Calculated properties

[GGA-PBEsol] wurtz-stannite MgCu2SiSe4, -1% uniaxial strain along [010]: hole eff. mass (directional harmonic avg.) = 0.380 mₑ, strain-induced change in total energy = 0.456 meV/atom, longitudinal stress in uniaxial tension (+) or compression (−) = -0.634 GPa
[HSE] Sr2CaNBi in P4/mmm, No. 123: hole eff. mass (directional harmonic avg.) = 0.164 mₑ
[GGA-PBEsol] Cu4Zn2SiGeS8 in C2, +3% uniaxial strain along [010]: hole eff. mass (directional harmonic avg.) = 0.409 mₑ, strain-induced change in total energy = 3.105 meV/atom, longitudinal stress in uniaxial tension (+) or compression (−) = 1.960 GPa
[rev-vdW-DF2] CB4Cl6O in R3m, No. 160, at 1.5 GPa (remark: doubtful): hole eff. mass (directional harmonic avg.) = 5.389 mₑ
[r²SCAN+D3(BJ)] CaSbO3 in R-3, No. 148 (remark: doubtful): hole eff. mass (directional harmonic avg.) = 1.300 mₑ
[r²SCAN] C4H14Br2CoN2O6 in P2_1/c, No. 14 (remark: doubtful): hole eff. mass (directional harmonic avg.) = 5.158 mₑ
[GGA-PBEsol] MgCdHg4Se2Te4 in C2, No. 5 (remark: doubtful: it relaxed to a cell whose proportions differ from the given one's by over 8%): hole eff. mass (directional harmonic avg.) = 0.511 mₑ
[r²SCAN+D3(BJ)] CCl3F3Si in C2/m, No. 12, +2.4% uniaxial strain along [100] (remark: doubtful): hole eff. mass (directional harmonic avg.) = 2.751 mₑ